Calculated properties

MgLa3N in Pmmm, -3% biaxial strain in the (010) plane; r2SCAN; electronic density of states near the Fermi level (within about 0.2 eV) 0.947 states/eV per atom; strain energy 11.62 meV per atom; half-trace of the in-plane stress tensor (compression negative) -2.191 GPa
C5H5N3S in P-1, triclinic; LDA (remark: doubtful); mh* (harmonic average over directions) 3.164 mₑ
Ba2RuS6Sr in I4/m, tetragonal; PBEsol; mean atomic volume 24.0 Å³/atom
Co2MnNi6 in C2/m; r2SCAN; computed band gap 0.00 eV
Co12TaTi3 in Immm, orthorhombic, under 4.5 GPa pressure; r2SCAN (remark: doubtful); electronic density of states near the Fermi level (within about 0.4 eV) 0.807 states/eV per atom; spin polarisation of the electronic states near the Fermi level -66.84 %; maximum local spin moment 1.542 Bohr magnetons
Cs2HfBr5I in I4mm; HSE06; a 7.988 Å; c-axis length 11.28 Å; ρ_calc 4.479 g/cm^3; mean nearest-neighbour (NN) spacing 2.940 Å; distance from cesium to the closest atom in its first coordination shell 3.992 Å; largest Cs–ligand distance in the first coordination shell 4.003 Å
C4SnTa2Ti in R3m, rhombohedral; PET-OMAD-S (machine-learned potential) (remark: without LO-TO splitting); ω_max(Γ) 692 cm⁻¹
C4Cl6 in C2/m; HSE06+D3 (remark: doubtful: two programs disagree under rVV10); length of lattice vector b 11.17 Å
As2In3Sb in P-3m1, trigonal, +2.4% uniaxial strain parallel to [0001]; AM05; computed band gap 0.00 eV
Bi4HfPt4Zr2 in I-42m, tetragonal; r2SCAN; electron band mass 0.21 mₑ
Mn3FeCo2Ni6 in Pmm2, -2% biaxial strain in the (001) plane; HSE06; electronic density of states near the Fermi level (within about 0.4 eV) 0.337 states/eV per atom; spin polarisation of the electronic states near the Fermi level -45.37 %; maximum local spin moment 3.706 Bohr magnetons
NbPt5Zn2 in I4/mmm, tetragonal, -1% isotropic strain within the (001) plane; MACE-MPA-0 (machine-learned potential); strain energy 2.461 meV per atom; half-trace of the in-plane stress tensor (compression negative) -2.640 GPa
CuAlF6 in R-3; r2SCAN; mean atomic volume 10.6 Å³/atom
CaAg6Ga2 in P4/mmm; MACE-MPA-0 (machine-learned potential) (remark: doubtful: it relaxed to a cell whose proportions differ from the given one's by over 8%); mean atomic volume 20.0 Å³/atom
Fe5Al4Ge in P4/mmm; LDA+SOC; electronic density of states near the Fermi level (within about 0.2 eV) 1.056 states/eV per atom; maximum local spin moment 0.700 Bohr magnetons; magnitude of the largest atomic orbital magnetic moment 0.038 Bohr magnetons
Si7Ge2Sn5 in R3m; MS1 (remark: doubtful: the gap is so narrow that the bands may be inverted); mh* (harmonic average over directions) 0.128 mₑ
CdHg3S2Te2 in R3m, rhombohedral; B3LYP; computed band gap 0.00 eV
Al2CuNi2Pt in Amm2, orthorhombic, -0.8% uniaxial strain parallel to [001]; r2SCAN; electronic density of states near the Fermi level (within about 0.2 eV) 0.408 states/eV per atom; strain energy 0.299 meV per atom; uniaxial stress (tension positive) -1.036 GPa
TiMo3SSe7 in Pm; rev-vdW-DF2; electronic density of states near the Fermi level (within about 0.4 eV) 0.412 states/eV per atom
V2CrMo3Mn6 in I4mm; PBEsol; mean atomic volume 12.1 Å³/atom
TiNb2 in Cmcm, -2% biaxial strain in the (100) plane; PBEsol; electronic density of states near the Fermi level (within about 0.2 eV) 1.455 states/eV per atom; strain energy 9.213 meV per atom; half-trace of the in-plane stress tensor (compression negative) -4.434 GPa
W2VSnS8 in Imm2, -0.75% biaxial strain in the (010) plane; HSE12s; total magnetic moment per atom 0.12 μ_B/atom
AsB3P2 in Pmm2, orthorhombic; PBEsol; electron band mass 0.30 mₑ
C10H8Br2F2Sb2Pt in P-1, triclinic, +1% isotropic strain within the (100) plane; HSE06+D3; computed direct gap Eg,dir 0.949 eV; strain energy 0.064 meV per atom; half-trace of the in-plane stress tensor (compression negative) 0.237 GPa